## 4H-SiC, Vac_Si, 4H polytype, charge -2, spin 1, on the quasi-cubic site of Si, about Cs symmetry, nucleus: Si with 4 C at 1.83 to 1.90 Å, 1.83 Å from the atom with the most spin
DD-PBE0 on HSE06 geometries results
remark: not fully relaxed; the isotropic part lacks core polarization
²⁹Si isotropic hf coupling (A_xx + A_yy + A_zz)/3: 13.5 MHz
anisotropic HF interaction constant b for ²⁹Si (defined by A∥ = a + 2b): 0.28 MHz

## diamond cubic Si in Fd-3m, interstitial B, charge 0, spin 1/2, about Cs symmetry, nucleus: Si with 4 Si at 2.32 to 2.35 Å, 6.67 Å from the atom with the most spin
PBEsol on HSE06 geometries results
remark: this charge is never the stable one; the isotropic part lacks core polarization
²⁹Si isotropic hf coupling (A_xx + A_yy + A_zz)/3: -14.7 MHz
anisotropic HF interaction constant b for ²⁹Si (defined by A∥ = a + 2b): -1.28 MHz

## β-Si3N4, Sb_N, charge -3, spin 1/2, on the N site with 3 Si at a mean 1.74 Å, about C1 symmetry, nucleus: Si with 3 N at 1.78 to 1.84 Å and 1 Sb at 2.49 Å, 2.49 Å from the atom with the most spin
DFT-HSE06 results
remark: this charge is never the stable one; the isotropic part lacks core polarization
²⁹Si isotropic hf coupling (A_xx + A_yy + A_zz)/3: -84.7 MHz
anisotropic HF interaction constant b for ²⁹Si (defined by A∥ = a + 2b): -14.6 MHz

## alpha-quartz SiO2 in P3221, No. 154, B_Si–Cu_i complex, charge +1, spin 1/2, about C1 symmetry, nucleus: Si with 4 O at 1.60 to 1.66 Å, 3.4 Å from the atom with the most spin
r2SCAN on HSE06 geometries results
remark: the isotropic part lacks core polarization
²⁹Si isotropic hf coupling (A_xx + A_yy + A_zz)/3: -6.03 MHz
anisotropic HF interaction constant b for ²⁹Si (defined by A∥ = a + 2b): -1.04 MHz